First-principles data

* monoclinic Y$_8$P$_3$S$_4$ [C2/m, No. 12], neutral point defect $\mathrm{V_{P}}$ (site 1 of 2), 30-atom cell, from the pure elements: HSE06 (remark: doubtful: it includes the strain energy of another functional's geometry) energy of formation 4.16 eV
* tetragonal Cd$_6$ZnS$_7$ [I$\bar{4}$m2, No. 119], neutral point defect $\mathrm{V_{S}}$ (site 3 of 4), 28-atom cell, from the pure elements: MACE-MPA-0 (machine-learned potential) energy of formation 2.47 eV
* tetragonal Pt$_5$InGe [P4/mmm, No. 123], neutral point defect $\mathrm{V_{In}}$, 28-atom cell, from the pure elements: r²SCAN energy of formation 3.46 eV
* tetragonal MgY$_2$AlN [P4/mmm, No. 123], neutral point defect $\mathrm{V_{Mg}}$, 30-atom cell, from the pure elements: HSE06 (remark: doubtful: it includes the strain energy of another functional's geometry) energy of formation 2.07 eV
* tetragonal Sr$_2$Zn$_3$SnGe$_4$ [P$\bar{4}$m2, No. 115], neutral point defect $\mathrm{Zn_{Ge}}$ (site 1 of 3), 30-atom cell, from the pure elements: GAM (remark: doubtful: it includes the strain energy of another functional's geometry) energy of formation 0.30 eV
* tetragonal ordered Sn$_{0.25}$Si$_{0.75}$ [P$\bar{4}$m2, No. 115], neutral point defect $\mathrm{V_{Si}}$ (next to 4 Si), 32-atom cell, Si-rich: LDA (remark: doubtful) energy of formation 3.37 eV
* triclinic In$_2$Al$_4$PSb$_5$ [P1, No. 1], neutral point defect $\mathrm{V_{In}}$ (next to 1 P and 3 Sb), 24-atom cell, from the pure elements: MS1 (remark: doubtful: it includes the strain energy of another functional's geometry) energy of formation 2.68 eV
* orthorhombic CsNa$_2$H$_2$F [Immm, No. 71], neutral point defect $\mathrm{V_{F}}$, 30-atom cell, from the pure elements: r2SCAN+D4 energy of formation 6.37 eV
* hexagonal Mg$_3$Ga [P$\bar{6}$m2, No. 187], neutral point defect $\mathrm{H_{i}}$, 48-atom cell, Mg-rich: MS0 (remark: doubtful: it includes the strain energy of another functional's geometry) energy of formation 0.05 eV
* Sc3MoN4 [P2/c], neutral Mo vacancy, 32-atom cell, from the pure elements: LDA (remark: doubtful: it includes the strain energy of another functional's geometry) energy of formation 4.04 eV
* orthorhombic Cd$_3$Hg$_3$SeTe$_5$ [Pmm2, No. 25], neutral point defect $\mathrm{Se_{Hg}}$ (site 2 of 3), 24-atom cell, from the pure elements: PBEsol energy of formation 1.44 eV
* monoclinic In$_2$Ga$_5$P$_4$As$_3$ [Cm, No. 8], neutral point defect $\mathrm{V_{In}}$ (site 1 of 2), 28-atom cell, from the pure elements: PET-OMAD-S+D3(BJ) (machine-learned potential) energy of formation 3.36 eV
* orthorhombic K$_2$LiAs [Cmcm, No. 63], neutral point defect $\mathrm{As_{Li}}$, 32-atom cell, from the pure elements: MACE-MPA-0 (machine-learned potential) (remark: doubtful) energy of formation 0.23 eV
* cubic Ag$_4$BiSb [F$\bar{4}$3m, No. 216], neutral point defect $\mathrm{Bi_{Sb}}$, 48-atom cell, from the pure elements: r2SCAN+rVV10 (remark: doubtful) energy of formation -0.31 eV
* orthorhombic TiNb$_5$Mo$_6$ [Immm, No. 71], neutral point defect $\mathrm{V_{Nb}}$ (site 3 of 3), 24-atom cell, from the pure elements: r2SCAN+SOC (remark: doubtful: it includes the strain energy of another functional's geometry) energy of formation 4.57 eV
* rhombohedral HfW$_2$C$_2$ [R$\bar{3}$m, No. 166], neutral point defect $\mathrm{W_{Hf}}$, 35-atom cell, from the pure elements: HSE06 (remark: doubtful: it includes the strain energy of another functional's geometry) energy of formation 2.79 eV
* tetragonal UPS [P4/nmm, No. 129], neutral point defect $\mathrm{V_{P}}$, 24-atom cell, from the pure elements: MACE-MPA-0 (machine-learned potential) energy of formation 1.62 eV
* orthorhombic Ti$_4$Nb$_3$Pd [Pmmm, No. 47], neutral point defect $\mathrm{Ti_{Nb}}$ (8-fold site), 32-atom cell, from the pure elements: vdW-DF2 (remark: doubtful: it includes the strain energy of another functional's geometry) energy of formation -0.10 eV
* VZn2Ga [P4/mmm], neutral Ga vacancy, 32-atom cell, from the pure elements: r²SCAN energy of formation 2.00 eV
* HfTi2C [Cmmm], neutral Ti vacancy, 36-atom cell, from the pure elements: PBEsol energy of formation 4.08 eV
* triclinic As$_5$Te$_7$I [P1, No. 1], neutral point defect $\mathrm{I_{Te}}$ (site 3 of 7), 26-atom cell, from the pure elements: HSE06+D3(BJ) (remark: doubtful: it includes the strain energy of another functional's geometry) energy of formation 0.14 eV
* SrY2Al9 [R-3m], neutral Sr vacancy, 48-atom cell, from the pure elements: PET-OMat-S (machine-learned potential) energy of formation 1.89 eV
* tetragonal ordered Hf$_{0.5}$Ti$_{0.5}$CoCuAl [P$\bar{4}$m2, No. 115], neutral point defect $\mathrm{V_{Al}}$ (8-fold site), 32-atom cell, from the pure elements: PBEsol energy of formation 3.48 eV
* tetragonal Ta$_4$CoAl [P4/mcc, No. 124], neutral point defect $\mathrm{O_{i}}$, 24-atom cell, from the pure elements: r²SCAN energy of formation -2.60 eV